RPBE predicts that monoclinic Th4GeSb3 (space group P2/c, #13) has an adsorption energy of N by RPBE of -1.05 eV.
RPBE predicts that the (110) surface of ZrAuZn2 (space group Fm-3m) has an adsorption energy of N by RPBE of -2.07 eV.
RPBE predicts that the (01-18) surface of HfNb3C4 (space group R-3m) has an adsorption energy of N by RPBE of 0.13 eV.
RPBE predicts that BaAl2Ge2 (space group Pnma) has an adsorption energy of N by RPBE of -0.37 eV.
RPBE predicts that a (110)-oriented orthorhombic Bi3CaBa surface (space group Pnna, #52) has an adsorption energy of N by RPBE of 0.87 eV.
RPBE predicts that a (0001)-oriented rhombohedral Zn15Mg2Sr2 surface (space group R-3m, #166) (remark: relaxed again to a volume 9% larger than its try's) has an adsorption energy of N by RPBE of 0.03 eV.
RPBE gives monoclinic ZrHf2C2 (space group C2/m, #12) an adsorption energy of N by RPBE of -3.26 eV.
RPBE gives a (110)-oriented Pt2Mo-type Ni2Mo surface an adsorption energy of N by RPBE of -0.49 eV.
RPBE gives the (101) surface of ErCoSi (space group Pnma) an adsorption energy of N by RPBE of -0.85 eV.
RPBE predicts that a (001)-oriented orthorhombic Y5Ge4 surface (space group Cmce, #64) has an adsorption energy of N by RPBE of -1.47 eV, an adsorption energy of NH by RPBE of -1.55 eV and an adsorption energy of N less that of NH by RPBE of 0.08 eV.
RPBE gives a (114)-oriented tetragonal Ga3Ru4Mn surface (space group I4/mmm, #139) an adsorption energy of N by RPBE of -0.80 eV.
RPBE predicts that a (001)-oriented tetragonal Ga4MnLi3 surface (space group I4/mmm, #139) has an adsorption energy of N by RPBE of -0.08 eV.